{"formula": "Pnma YAlO₃(110) on a Pnma BaI₂(001) substrate", "xc": "r²SCAN+rVV10", "work of separation [J/m²]": 0.846, "shortest distance across [Å]": 2.54, "interface dipole [eV]": -0.295}
{"formula": "I41md NbAs(101) on P63/mmc Ti2AlC(0001), fit 2", "xc": "r²SCAN+rVV10", "work of separation [J/m²]": 4.45, "shortest distance across [Å]": 2.42, "contact potential [eV]": 0.536}